B3LYP-D4/C-PCM gives the intermediate in the aqueous cleavage of the In-N bond of [In(OH)3-NH2]⁻ (a cluster model of InN in an alkali) by HF (3 further explicit waters, etchant at 1 mol/L, a path on which the metal first binds the new group; at this point: with the bond whole and a new group other than water on the metal) an In–N distance to the leaving group of 2.310 Å, an In–F bond distance (new bond) of 2.151 Å and an angle between the newly bound group and the leaving group at the reaction center of 175 °.
B3LYP-D4/C-PCM predicts that the second transition state in the aqueous cleavage of the In-N bond of In(OH)2(H2O)-NHIn(OH)2(H2O) (a cluster model of InN) by HCl (3 further explicit waters, etchant at 1 mol/L, its parts already together, a path on which the metal first binds the new group; at this point: In-N breaks) has an In–N distance to the leaving group of 3.247 Å and a modulus of the imaginary frequency ωi of 103 1/cm.